BLYP predicts that InAuSc2 (space group #123) has an elastic tensor component C33 of 91.80 GPa, an elastic tensor component C44 of 37.42 GPa, a ν_VRH of 0.320, an isotropic aggregate V_P of 3.854 km/s, a polycrystalline transverse sound velocity of 1.984 km/s and a θ_D from the mean sound velocity of 235.6 K.

DFT (PBEsol) predicts that Al6Ga2Co (space group #189) has an elastic tensor component C33 of 109.6 GPa, an elastic tensor component C44 of 45.01 GPa, a ν_VRH of 0.274, an isotropic aggregate V_P of 5.976 km/s, a polycrystalline transverse sound velocity of 3.336 km/s and a θ_D from the mean sound velocity of 442.9 K.

DFT (PBEsol) predicts that GaIn6Sb7 (space group #160) has an elastic tensor component C33 of 82.21 GPa, an elastic tensor component C44 of 19.12 GPa, a ν_VRH of 0.290, an estimated Vickers hardness (empirical correlation) of 3.227 GPa, an isotropic aggregate V_P of 3.572 km/s and a polycrystalline transverse sound velocity of 1.943 km/s.

DFT (PBEsol) predicts that PbHgAu2Te4 (space group #121) has an elastic tensor component C33 of 54.95 GPa, an elastic tensor component C44 of 16.23 GPa, a ν_VRH of 0.392, an isotropic aggregate V_P of 2.790 km/s, a polycrystalline transverse sound velocity of 1.178 km/s and a θ_D from the mean sound velocity of 123.2 K.